At the hybrid DFT (HSE06) level, Be2PoTe (P3m1) shows a calculated band-gap energy of 2.55 eV.
According to hybrid DFT (HSE06), Sb2TeSe2 (R3m) has a calculated band-gap energy of 0.64 eV.
At the DD-r2SCANH with spin-orbit coupling level, ordered Cs0.125K0.875Si (Pa-3) shows a calculated band-gap energy of 2.82 eV.
At the hybrid DFT (HSE06) level, NiNb6S14 (R3) shows a calculated band-gap energy of 0.22 eV.
According to hybrid DFT (HSE06), hexagonal BaTiO3 (P63/mmc) has a calculated band-gap energy of 3.36 eV. When BaTiO3 (P4mm) is measured, the band gap is 3.4 eV.
At the DFT (r2SCAN) level, AgGaSi3H2Cl3 (P-1) shows a calculated band-gap energy of 2.42 eV.
According to hybrid DFT (HSE06), GeTaF9 (R-3) has a calculated band-gap energy of 7.13 eV.
According to HSEsol, ZnBe2O3 (I-4m2) has a calculated band-gap energy of 5.10 eV.
According to hybrid DFT (HSE06), Mg3Hg2Be5F20 (I41/amd) has a calculated band-gap energy of 5.95 eV.
According to hybrid DFT (HSE06), PbSnSeS (Cm) has a calculated band-gap energy of 0.76 eV.
According to hybrid DFT (HSE06), BaSr8CaBe4Ti2N12 (P4/nmm) has a calculated band-gap energy of 1.52 eV.
At the hybrid DFT (HSE06) level, MgCdTa4O12 (Cmmm) shows a calculated band-gap energy of 4.37 eV.
At the hybrid DFT (HSE06) level, Zn2GaPN4 (Pc) shows a calculated band-gap energy of 4.05 eV.
According to hybrid DFT (HSE06), Na2InGaGe4N8 (P1) has a calculated band-gap energy of 2.91 eV.
According to hybrid DFT (HSE06), Mg2HfSn3I14 (P1) has a calculated band-gap energy of 2.32 eV.
According to r2SCAN+U, MgNb7V7AsO32 (P1) has a calculated band-gap energy of 0.52 eV.
According to hybrid DFT (HSE06), Li2Ag4Ca3Mg3F18 (P4/mmm) has a calculated band-gap energy of 4.28 eV.
At the r2SCAN+rVV10 level, CuAl5Te4S4 (P1) shows a calculated band-gap energy of 2.09 eV.
At the hybrid DFT (HSE06) level, orthorhombic FeTe2 shows a calculated band-gap energy of 1.08 eV. Measurements on it find a band gap of 0.92 eV (thermal gap).
According to hybrid DFT (HSE06), LaAgTi2O6 (R32) has a calculated band-gap energy of 2.96 eV.
At the hybrid DFT (HSE06) level, CaZnGe2N4 (I-4) shows a calculated band-gap energy of 3.05 eV.
According to GW (G0W0@r2SCAN), NaCaP (P-62m) has a calculated band-gap energy of 2.59 eV.
According to DFT (r2SCAN), LuTc2 Laves phase has a calculated band-gap energy of 0.00 eV.
At the DFT (r2SCAN) level, La3Bi5Sc7IrO24 (P1) shows a calculated band-gap energy of 2.32 eV.